Calculated properties

Mn2CoZn [F-43m]
functional: LDA
remark: not the ground state; doubtful
volume: 11 Å³ per atom

monoclinic Zr2I4BrCl [Pm, monoclinic], at 6 GPa
functional: rev-vdW-DF2
volume: 28 Å³ per atom

CaSiN2 [I-42d]
functional: MACE-MPA-0 (machine-learned potential)
remark: without LO-TO splitting
maximum zone-center phonon frequency (no LO-TO splitting): 847 cm⁻¹

cubic GeF4 [I-43m, cubic], at 2 GPa
functional: r2SCAN+D3(BJ)
volume: 13 Å³ per atom

tetragonal Mn5ZrHf4 [P4/mmm, tetragonal], spins alternating (110) planes
functional: PBEsol
density ρ: 11.83 g cm⁻³
average nearest-neighbor distance: 2.699 Å

hexagonal Mn3Ge [P6_3/mmc, hexagonal], +1.6% uniaxial strain along [1-100]
functional: PBEsol
a-axis length: 5.137 Å
lattice parameter c: 4.096 Å
density ρ: 8.526 g cm⁻³
average nearest-neighbor distance: 2.469 Å
minimum first-shell distance around Mn: 2.434 Å
maximum distance from Mn to its first-shell neighbors: 2.655 Å
observed: unstrained Mn3Ge (D0_19, P63/mmc): a = 5.347 Å (composition Mn3.4Ge)

monoclinic Zn4AuCdBa2 [Pm, monoclinic], on the lattice of Ca2CdAuZn4
functional: r²SCAN
average nearest-neighbor distance: 2.683 Å
average of the 17 shortest interatomic distances from the Ba site: 3.348 Å

tetragonal Ga3AsBi2 [P4/mmm, tetragonal]
functional: r²SCAN
volume: 23 Å³ per atom

CdAg3 [P63/mmc], -0.75% biaxial strain in the (0001) plane
functional: PBEsol
volume: 17 Å³ per atom

trigonal PtFe2V3 [P3m1, trigonal]
functional: OFR2
remark: doubtful
net magnetization: 0.4 μB/atom

trigonal ZnBAsO5 [P3_121, trigonal]
functional: PBEsol
remark: doubtful
hole effective mass (harmonic mean over directions): 1.625 m0

cubic SrB6 [Pm-3m, cubic], -1.5% uniaxial strain along [110]
functional: r²SCAN
remark: without LO-TO splitting
maximum zone-center phonon frequency (no LO-TO splitting): 1222 cm⁻¹